{"formula": "SiO2 on Si(001)", "case": "Si dangling bond (backed by three Si, a model of the Pb1 centre) with added O near the interface, 0.7 Å into the Si from interface 2", "xc": "HISS", "remark": "one site in one model; the site was built around H, so may be tight; a lower structure may be missing; not checked against measurements", "O binding energy at fixed charge state q = -1 (free-atom reference, positive = bound) [eV]": 5.39}
{"formula": "a Si dangling bond (backed by one Ge, one O and one Si) with added O near the interface of HfO2/SiO2 on Si0.75Ge0.25(001) strained to Si", "case": "0.6 Å into the Si0.75Ge0.25 from interface 1, the upper (001) face of Si0.75Ge0.25 against SiO2", "xc": "HSE06", "remark": "one site in one model; the site was built around H, so may be tight; a lower structure may be missing; the passivant also bonds to other atoms; the defect moves or rebonds away from this site; not checked against measurements", "O binding energy at fixed charge state q = +1 (free-atom reference, positive = bound) [eV]": 6.09, "O binding energy E_b (free-atom reference, E_F at the Si0.75Ge0.25 VBM, positive = bound) [eV]": 6.09}